DFT results

r²SCAN + SOC run on Sr3ZnPtO6 [R-3c] finished: spin-splitting energy ΔE (VB) = 0.00 meV, k-linear spin-splitting coefficient of the valence band = 0.00 eV Å, magnitude of the conduction-band spin splitting = 0.00 meV, coefficient α of the linear-in-k spin splitting in the conduction band = 0.00 eV Å
r²SCAN + SOC run on C11H4O3S2 [P21] finished: spin-splitting energy ΔE (VB) = 0.00 meV, magnitude of the conduction-band spin splitting = 0.00 meV
r²SCAN + SOC run on LiClF [P-1] finished: spin-splitting energy ΔE (VB) = 0.00 meV, k-linear spin-splitting coefficient of the valence band = 0.00 eV Å, magnitude of the conduction-band spin splitting = 0.00 meV, coefficient α of the linear-in-k spin splitting in the conduction band = 0.00 eV Å
r²SCAN + SOC run on Cu2HfBr6 [R-3] finished: spin-splitting energy ΔE (VB) = 0.00 meV, k-linear spin-splitting coefficient of the valence band = 0.00 eV Å, magnitude of the conduction-band spin splitting = 0.00 meV, coefficient α of the linear-in-k spin splitting in the conduction band = 0.00 eV Å
r²SCAN + SOC run on Tl4InBr7 [C2/m] finished: spin-splitting energy ΔE (VB) = 0.00 meV, k-linear spin-splitting coefficient of the valence band = 0.00 eV Å, magnitude of the conduction-band spin splitting = 0.00 meV, coefficient α of the linear-in-k spin splitting in the conduction band = 0.00 eV Å
r²SCAN + SOC run on Y2OSeF2 [P63/m] finished: spin-splitting energy ΔE (VB) = 0.00 meV, k-linear spin-splitting coefficient of the valence band = 0.00 eV Å, magnitude of the conduction-band spin splitting = 0.00 meV, coefficient α of the linear-in-k spin splitting in the conduction band = 0.00 eV Å
r²SCAN + SOC run on RaInIO6 [P312] finished: spin-splitting energy ΔE (VB) = 78 meV, magnitude of the conduction-band spin splitting = 0.00 meV
r²SCAN + SOC run on KRhO2 [P63/mmc] finished: spin-splitting energy ΔE (VB) = 0.00 meV, k-linear spin-splitting coefficient of the valence band = 0.00 eV Å, magnitude of the conduction-band spin splitting = 0.00 meV, coefficient α of the linear-in-k spin splitting in the conduction band = 0.00 eV Å
r²SCAN + SOC run on Rb2LiSrBr5 [Cmc21] finished: spin-splitting energy ΔE (VB) = 0.00 meV, k-linear spin-splitting coefficient of the valence band = 0.10 eV Å, magnitude of the conduction-band spin splitting = 0.00 meV
r²SCAN + SOC run on RbSnSeS2 [P-1] finished: spin-splitting energy ΔE (VB) = 0.00 meV, k-linear spin-splitting coefficient of the valence band = 0.00 eV Å, magnitude of the conduction-band spin splitting = 0.00 meV, coefficient α of the linear-in-k spin splitting in the conduction band = 0.00 eV Å
r²SCAN + SOC run on Rb2AgAuCl6 [I4/mmm] finished: spin-splitting energy ΔE (VB) = 0.00 meV, k-linear spin-splitting coefficient of the valence band = 0.00 eV Å, magnitude of the conduction-band spin splitting = 0.00 meV, coefficient α of the linear-in-k spin splitting in the conduction band = 0.00 eV Å
r²SCAN + SOC run on CsScF4 [Cmcm] finished: spin-splitting energy ΔE (VB) = 0.00 meV, k-linear spin-splitting coefficient of the valence band = 0.00 eV Å, magnitude of the conduction-band spin splitting = 0.00 meV, coefficient α of the linear-in-k spin splitting in the conduction band = 0.00 eV Å
r²SCAN + SOC run on SnO(SO4) [C2/c] finished: spin-splitting energy ΔE (VB) = 0.00 meV, k-linear spin-splitting coefficient of the valence band = 0.00 eV Å, magnitude of the conduction-band spin splitting = 0.00 meV, coefficient α of the linear-in-k spin splitting in the conduction band = 0.00 eV Å
r²SCAN + SOC run on LiTl3Te2Se6 [C2/m] finished: spin-splitting energy ΔE (VB) = 0.00 meV, k-linear spin-splitting coefficient of the valence band = 0.00 eV Å, magnitude of the conduction-band spin splitting = 0.00 meV, coefficient α of the linear-in-k spin splitting in the conduction band = 0.00 eV Å
r²SCAN + SOC run on CsK4ReO6 [C2/m] finished: spin-splitting energy ΔE (VB) = 0.00 meV, k-linear spin-splitting coefficient of the valence band = 0.00 eV Å, magnitude of the conduction-band spin splitting = 0.00 meV, coefficient α of the linear-in-k spin splitting in the conduction band = 0.00 eV Å
r²SCAN + SOC run on B2 SrTe finished: spin-splitting energy ΔE (VB) = 0.00 meV, k-linear spin-splitting coefficient of the valence band = 0.00 eV Å, magnitude of the conduction-band spin splitting = 0.00 meV, coefficient α of the linear-in-k spin splitting in the conduction band = 0.00 eV Å
r²SCAN + SOC run on LaTeO4F [C2/m] finished: spin-splitting energy ΔE (VB) = 0.00 meV, k-linear spin-splitting coefficient of the valence band = 0.00 eV Å, magnitude of the conduction-band spin splitting = 0.00 meV, coefficient α of the linear-in-k spin splitting in the conduction band = 0.00 eV Å
r²SCAN + SOC run on Pb2AcPaS6 [R3] finished: spin-splitting energy ΔE (VB) = 5 meV, k-linear spin-splitting coefficient of the valence band = 0.13 eV Å, magnitude of the conduction-band spin splitting = 85 meV
r²SCAN + SOC run on Mg3(BO3)(OH)2F [Pm] finished: spin-splitting energy ΔE (VB) = 0.00 meV, magnitude of the conduction-band spin splitting = 0.00 meV
r²SCAN + SOC run on MgCo2S4 [Fd-3m] finished: spin-splitting energy ΔE (VB) = 0.00 meV, k-linear spin-splitting coefficient of the valence band = 0.00 eV Å, magnitude of the conduction-band spin splitting = 0.00 meV, coefficient α of the linear-in-k spin splitting in the conduction band = 0.00 eV Å
r²SCAN + SOC run on CuPO3 [C2/m] finished: spin-splitting energy ΔE (VB) = 0.00 meV, k-linear spin-splitting coefficient of the valence band = 0.00 eV Å, magnitude of the conduction-band spin splitting = 0.00 meV, coefficient α of the linear-in-k spin splitting in the conduction band = 0.00 eV Å
r²SCAN + SOC run on KCoS2 [P-3m1] finished: spin-splitting energy ΔE (VB) = 0.00 meV, k-linear spin-splitting coefficient of the valence band = 0.00 eV Å, magnitude of the conduction-band spin splitting = 0.00 meV, coefficient α of the linear-in-k spin splitting in the conduction band = 0.00 eV Å
r²SCAN + SOC run on Na3Cd2AuO6 [C2/m] finished: spin-splitting energy ΔE (VB) = 0.00 meV, k-linear spin-splitting coefficient of the valence band = 0.00 eV Å, magnitude of the conduction-band spin splitting = 0.00 meV, coefficient α of the linear-in-k spin splitting in the conduction band = 0.00 eV Å
r²SCAN + SOC run on Ti2NiOsSb2 [I-42d] finished: spin-splitting energy ΔE (VB) = 0.00 meV, magnitude of the conduction-band spin splitting = 0.00 meV